We ran rev-vdW-DF2 on the band of the antisymmetric deformation of CH3 bonded to O (2 modes per cell) at the reacting site before the step OMe* → O* + CH3* (earlier: OMe is adsorbed alone) on bare Rh(111) (1.0 nm² cell) (remark: not checked against measurements) and found that its out-of-plane IR intensity per cell is 0.0 km/mol.
When an interstitial hydrogen atom adjacent to a lithium dopant on an aluminum site in wurtzite AlN [P63mc] (charge 0, spin 1/2, about Cs symmetry, nucleus: Al with 4 N at 1.88 to 1.90 Å, 4.63 Å from the atom with the most spin, mean of 2 alike) is calculated with PBEsol on HSE06 geometries, the quadrupole coupling constant CQ(²⁷Al) is -1.85 MHz and the spin-up minus spin-down electron count in the atom's Voronoi cell is 0.004 electrons.
We ran HSE06 on a technetium dopant on an aluminum site in alpha-Al2O3 (charge state 0, total spin 1, approximate point group C1) and found that its total spin population on the Al atoms is 0.03 electrons, its total spin population on the O atoms is 0.33 electrons and its total spin population on the Tc atoms is 1.64 electrons.
We ran RPBE//rev-vdW-DF2 on SiH3Cl on C6H6-precovered (1.8 nm⁻²) Si-terminated tetragonal MoSi2(112) (1.65 nm² surface supercell) (remark: the same calculation in rev-vdW-DF2 missed its lab check on clean surfaces) and found that its adsorption energy, with more negative values meaning stronger binding is 0.20 eV.